With r2SCAN+rVV10, we obtain for trigonal SbTeI (space group P3m1) a bulk modulus of 22 GPa.
Calculations on MgCrN2 (space group Pna21) with r2SCAN meta-GGA yield an energy of formation of -0.82 eV per atom.
When Co3Ta (α, Cu3Au type, Pm-3m) is measured, the density is 12.25 g/cm³ (X-ray density, metastable phase, X-ray diffraction). Calculations on orthorhombic Co3Ta (space group Pmma) (no spin) with r2SCAN meta-GGA yield a density of 12.54 g/cm³, a cohesive energy of 5.42 eV/atom and a states at Fermi level of 0.785 per eV per atom.
Calculations on Y2Zr5O10N2 (space group P-1) with r2SCAN meta-GGA yield a net moment of 0.00 μB per atom.
With r2SCAN+rVV10, we obtain for monoclinic Bi2GeS5 (space group P21/c) a net moment of 0.00 μB per atom.
Calculations on tetragonal Mo2AlSr2Ba2LiO12 (space group I41/amd) with r2SCAN meta-GGA yield an energy of formation of -2.86 eV per atom.
Calculations on monoclinic Ta2AuCuSe5 (space group Pm) with r2SCAN+rVV10 yield a volume of 21.6 Å³ per atom.
With r2SCAN meta-GGA, we obtain for tetragonal IrMn2Ge (space group P4/mmm) a largest atomic moment of 3.69 μB, a magnetisation of 0.00 T, a size of the spin polarisation at Fermi level of 0.00 % and a lead of parallel spins over the best other order of -120 meV per magnetic atom.